Calculated properties

crystal & space group & case & functional & remark & result & measured \\
\hline
Ir2PtCu & P4/mmm & - & r2SCAN+rVV10 & - & density of states N(E) averaged over approximately E$_F$ ± 0.2 eV 1.032 states/eV per atom; average v$_F$ 4.028 10⁵ m/s & - \\
SrSbAsO6 & P-31m & - & r²SCAN & - & median photon energy hν for optical transitions 10.44 eV; ΔE relative to the P312 configuration 29.36 meV atom⁻¹ & - \\
Ir$_3$Ni & R$\bar{3}$m, No. 166 & - & LDA & - & magnetic moment per atom 0.0 μB per atom & - \\
HfZrAg & Immm, No. 71 & - & GGA-PBEsol & - & mean atomic volume 20 Å3/atom & - \\
Na2LiCa6N3Se3 & C2/m & - & r²SCAN & - & cell parameter a 11.05 Å; unit cell dimension b 6.746 Å; unit-cell parameter c 8.033 Å; calculated density 3.186 g cm⁻³; average nearest-neighbour interatomic distance 2.415 Å; β angle of the conventional unit cell 94.86 deg & - \\
Sn2SeTe & - & sheet, +1.2% biaxial strain in its plane & LDA & - & ΔE vs. the undeformed cell 2.445 meV atom⁻¹; mean normal membrane stress (tension positive) 1.566 N/m & - \\
cubic barium zirconium oxide & Pm$\bar{3}$m, No. 221 & -3% biaxial strain in the (110) plane, other dimensions held & TM & - & electron effective mass 0.48 mₑ & - \\
RhSeSO$_8$ & Cm, No. 8 & at 8 GPa & vdW-DF-C09 & - & magnetic moment per atom 0.1 μB per atom & - \\
Co2Cu3NiAl6 & Pm & +4.5% uniaxial strain along [001] & PET-OMat-S (machine-learned potential) & - & mean atomic volume 13 Å3/atom & - \\
KNaSe & P4/nmm, No. 129 & - & MACE-MPA-0 (machine-learned potential) & - & C44 10.03 GPa; polycrystalline Poisson's ratio ν (Hill average) 0.269; polycrystalline longitudinal sound velocity 3.643 km s⁻¹; speed of sound (shear waves, polycrystal) 2.047 km s⁻¹; θ$_D$^el 219.4 K & - \\
Y$_2$CuZn$_4$Ga$_3$ & P$\bar{4}$m2, No. 115 & - & OFR2 & - & theoretical bandgap 0.0 eV & - \\
Ne (neon) & Im$\bar{3}$m, No. 229 & +3% biaxial strain in the (001) plane & r2SCAN+D3(BJ) & - & electron effective mass 0.76 mₑ & unstrained Ne (solid, Fm-3m): electron mass = 0.5 m_e (from Wannier series of CH3I impurity, impurity exciton spectra) \\
CoZn & Pmmn, No. 59 & - & HISS & doubtful: it relaxed to a cell whose proportions differ from the given one's by over 8% & magnetic moment per atom 0.9 μB per atom & - \\
SiO$_2$ (silicon(IV) oxide) & P1, No. 1 & +1% uniaxial strain along [100] & HSE & - & theoretical bandgap 7.6 eV & unstrained SiO2 (amorphous, fused silica): band gap = 9.0 eV (298 K) \\
Pb5SnSe6 & P-3m1 & +3% biaxial strain in the (11-20) plane, other dimensions held & mTASK & - & theoretical bandgap 1.2 eV & - \\
CoVAl & I4mm, No. 107 & - & LDA (VWN) & - & density of states N(E) averaged over approximately E$_F$ ± 0.2 eV 0.955 states/eV per atom; average v$_F$ 2.035 10⁵ m/s & - \\